First-principles data

* HfAgYS4 (Imma, #74): DFT (r2SCAN) ⟨q_Bader⟩(Ag) 0.50 e, ⟨q_Bader⟩(Y) 2.03 e, ⟨q_Bader⟩(Hf) 2.27 e, ⟨q_Bader⟩(S) -1.20 e
* Mn2Ge (Pnma, #62): DFT (r2SCAN) ⟨q_Bader⟩(Mn) 0.52 e, ⟨q_Bader⟩(Ge) -1.04 e
* Ga2Te2Se (Cc): r2SCAN+rVV10 ⟨q_Bader⟩(Ga) 0.80 e, ⟨q_Bader⟩(Te) -0.44 e, ⟨q_Bader⟩(Se) -0.73 e
* GaPd7Ge2 (I4/mmm, #139): DFT (r2SCAN) ⟨q_Bader⟩(Pd) -0.24 e, ⟨q_Bader⟩(Ga) 0.66 e, ⟨q_Bader⟩(Ge) 0.51 e
* HfTaAs (Pnma): DFT (r2SCAN) ⟨q_Bader⟩(Hf) 1.31 e, ⟨q_Bader⟩(Ta) 0.33 e, ⟨q_Bader⟩(As) -1.64 e
* CeCdTl (P63/mmc): DFT (r2SCAN) ⟨q_Bader⟩(Ce) 1.28 e, ⟨q_Bader⟩(Cd) -0.34 e, ⟨q_Bader⟩(Tl) -0.94 e
* CoCu7Sr2Ba6O24 (Pmm2, #25): DFT (r2SCAN) ⟨q_Bader⟩(Ba) 1.59 e, ⟨q_Bader⟩(Sr) 1.64 e, ⟨q_Bader⟩(Cu) 1.38 e, ⟨q_Bader⟩(Co) 1.74 e, ⟨q_Bader⟩(O) -1.01 e
* BaLaAgSe3 (Pnma): r2SCAN+rVV10 ⟨q_Bader⟩(Ag) 0.15 e, ⟨q_Bader⟩(Ba) 1.44 e, ⟨q_Bader⟩(La) 1.86 e, ⟨q_Bader⟩(Se) -1.15 e
* SnBi3K3Te8 (R-3m, #166): r2SCAN+rVV10 ⟨q_Bader⟩(K) 0.79 e, ⟨q_Bader⟩(Bi) 0.88 e, ⟨q_Bader⟩(Sn) 0.95 e, ⟨q_Bader⟩(Te) -0.75 e
* TaMoIr2 (I4/mmm): DFT (r2SCAN) ⟨q_Bader⟩(Ta) 1.43 e, ⟨q_Bader⟩(Mo) 0.70 e, ⟨q_Bader⟩(Ir) -1.06 e
* Ni6HfSc5 (Immm, #71): DFT (r2SCAN) ⟨q_Bader⟩(Sc) 1.49 e, ⟨q_Bader⟩(Hf) 1.39 e, ⟨q_Bader⟩(Ni) -1.48 e
* Os3Ba2KO12 (R-3m, #166): DFT (r2SCAN) ⟨q_Bader⟩(K) 0.87 e, ⟨q_Bader⟩(Ba) 1.68 e, ⟨q_Bader⟩(Os) 2.64 e, ⟨q_Bader⟩(O) -1.01 e
* K3InNp2O9 (P-3m1): r2SCAN+U ⟨q_Bader⟩(K) 0.85 e, ⟨q_Bader⟩(In) 2.02 e, ⟨q_Bader⟩(Np) 2.83 e, ⟨q_Bader⟩(O) -1.14 e
* GaBiTe (Pm, #6): r2SCAN+rVV10 ⟨q_Bader⟩(Bi) 0.04 e, ⟨q_Bader⟩(Ga) 0.50 e, ⟨q_Bader⟩(Te) -0.53 e
* PdCoP2O7 (C2, #5): r2SCAN+U ⟨q_Bader⟩(Co) 1.52 e, ⟨q_Bader⟩(Pd) 1.06 e, ⟨q_Bader⟩(P) 3.89 e, ⟨q_Bader⟩(O) -1.48 e
* NiGeP (P21/c): DFT (r2SCAN) ⟨q_Bader⟩(Ni) -0.03 e, ⟨q_Bader⟩(Ge) 0.41 e, ⟨q_Bader⟩(P) -0.37 e
* CsRb2AsF6 (P21/c): DFT (r2SCAN) ⟨q_Bader⟩(Cs) 0.92 e, ⟨q_Bader⟩(Rb) 0.91 e, ⟨q_Bader⟩(As) 2.02 e, ⟨q_Bader⟩(F) -0.79 e
* YbY2RhPd2Pb3 (Amm2): DFT (r2SCAN) ⟨q_Bader⟩(Yb) 1.41 e, ⟨q_Bader⟩(Y) 1.69 e, ⟨q_Bader⟩(Rh) -0.90 e, ⟨q_Bader⟩(Pd) -1.31 e, ⟨q_Bader⟩(Pb) -0.43 e
* AuLaSrTe3 (Pnma, #62): r2SCAN+rVV10 ⟨q_Bader⟩(Sr) 1.50 e, ⟨q_Bader⟩(La) 1.73 e, ⟨q_Bader⟩(Au) -0.45 e, ⟨q_Bader⟩(Te) -0.93 e
* Pt5Ir (C2/m, #12): DFT (r2SCAN) ⟨q_Bader⟩(Ir) 0.16 e, ⟨q_Bader⟩(Pt) -0.03 e
* ZnAuSrBa (F-43m, #216): DFT (r2SCAN) ⟨q_Bader⟩(Ba) 1.11 e, ⟨q_Bader⟩(Sr) 1.31 e, ⟨q_Bader⟩(Au) -1.50 e, ⟨q_Bader⟩(Zn) -0.91 e
* Mg7Sc3 (C2/m, #12): DFT (r2SCAN) ⟨q_Bader⟩(Sc) 0.83 e, ⟨q_Bader⟩(Mg) -0.36 e
* Cu3Ca2Si (R-3m, #166): DFT (r2SCAN) ⟨q_Bader⟩(Ca) 1.29 e, ⟨q_Bader⟩(Cu) -0.60 e, ⟨q_Bader⟩(Si) -0.78 e
* Cu2LaSiP (I4mm, #107): DFT (r2SCAN) ⟨q_Bader⟩(La) 1.54 e, ⟨q_Bader⟩(Cu) -0.09 e, ⟨q_Bader⟩(Si) -0.08 e, ⟨q_Bader⟩(P) -1.28 e